Simulation summary

Task: estimate the WC result for the (110) AgBiSF2 surface (Cmcm) (thickness t = 11.0 Å) (remark: doubtful: it includes the strain energy of another functional's geometry).
Answer: surface energy γ 0.5 J/m²

Q: What does DFT (LDA) give for the (010) MgZrNi2 surface (Amm2) (thickness t = 6.7 Å) (remark: doubtful: it includes the strain energy of another functional's geometry)?
A: The surface energy γ is 1.9 J/m².

Task: estimate the DFT-PBEsol result for the (001) MnCu2Zn6 surface (C2/m) (thickness t = 11.3 Å) (remark: not the ground state).
Answer: surface energy γ 1.3 J/m²

Task: estimate the HISS result for the (10-10) surface of W6Ag (R-3) (3.4 Å film) (remark: doubtful: it includes the strain energy of another functional's geometry).
Answer: surface energy γ 3.0 J/m²

Q: What does DFT-HSE06 give for the (100) BaAl2Te4 surface (P4/nbm) (thickness t = 12.7 Å)?
A: The surface energy γ is 0.2 J/m².

Q: What does BEEF-vdW give for the (110) RhPdZnAl surface (P4mm) (thickness t = 4.3 Å) (remark: doubtful: it includes the strain energy of another functional's geometry)?
A: The surface energy γ is 1.5 J/m².

Task: estimate the DFT-PBEsol result for the (100) surface of PtIn5 (P21/m) (12.5 Å film).
Answer: surface energy γ 0.7 J/m²

Task: estimate the r²SCAN+SOC result for the (100) LaPtAuAl2 surface (P4/nmm) (thickness t = 4.4 Å) (remark: doubtful: it includes the strain energy of another functional's geometry).
Answer: surface energy γ 1.2 J/m²

Q: What does DFT (LDA) give for the (100) Cs2PbCl2Br2 surface (I4/mmm) (thickness t = 5.6 Å) (remark: doubtful: it includes the strain energy of another functional's geometry)?
A: The surface energy γ is 0.1 J/m².

Task: estimate the r²SCAN+rVV10 result for the (110) Ir3Ni surface (P4/mmm) (thickness t = 3.8 Å).
Answer: surface energy γ 3.4 J/m²

Q: What does DFT-r2SCAN give for the (110) surface of BaZnIn4 (Cmcm) (13.5 Å film)?
A: The surface energy γ is 0.5 J/m².

Task: estimate the DFT-r2SCAN result for the (11-20) CsHSe surface (R3m) (thickness t = 14.0 Å).
Answer: surface energy γ 0.2 J/m²

Task: estimate the DFT-HSE06 result for the (10-10) ScNi3Ga2 surface (P63/mmc) (thickness t = 7.0 Å) (remark: doubtful: it includes the strain energy of another functional's geometry).
Answer: surface energy γ 2.0 J/m²

Q: What does DFT-HSE06 give for the (11-20) Eu surface (P63/mmc) (thickness t = 11.4 Å) (remark: doubtful: it includes the strain energy of another functional's geometry)?
A: The surface energy γ is 0.3 J/m².

Q: What does DFT-PBEsol give for the (010) LiPoO2Br surface (P21/m) (thickness t = 8.2 Å)?
A: The surface energy γ is 0.4 J/m².

Task: estimate the r²SCAN+rVV10 result for the (001) surface of VMo2 (C2/m) (13.1 Å film).
Answer: surface energy γ 3.3 J/m²

Task: estimate the SevenNet-0 (machine-learned potential) result for the (010) surface of Ba2ThCu2Se5 (C2/m) (6.3 Å film).
Answer: surface energy γ 0.6 J/m²

Q: What does DFT-r2SCAN give for the (001) CaMgTaN3 surface (P21/m) (thickness t = 7.7 Å)?
A: The surface energy γ is 1.9 J/m².

Q: What does DFT-r2SCAN give for the (010) Sr2IrGe surface (Amm2) (thickness t = 11.8 Å)?
A: The surface energy γ is 0.9 J/m².

Q: What does rev-vdW-DF2 give for the (010) YNiAl3 surface (Pnma) (thickness t = 4.0 Å) (remark: doubtful: it includes the strain energy of another functional's geometry)?
A: The surface energy γ is 1.6 J/m².

Task: estimate the DFT-PBEsol result for the (001) Ti4CrN5 surface (I4/mmm) (thickness t = 10.4 Å) (remark: not the ground state).
Answer: surface energy γ 1.6 J/m²

Q: What does DFT-r2SCAN give for the (001) BaAsF surface (Cmcm) (thickness t = 6.5 Å)?
A: The surface energy γ is 0.5 J/m².

Task: estimate the DFT-HSE06 result for the (101) WGe2 surface (I4/mmm) (thickness t = 12.3 Å) (remark: doubtful: it includes the strain energy of another functional's geometry).
Answer: surface energy γ 1.7 J/m²

Q: What does DFT-HSE06 give for the (010) Be2HgZnS4 surface (Cm) (thickness t = 5.5 Å)?
A: The surface energy γ is 0.3 J/m².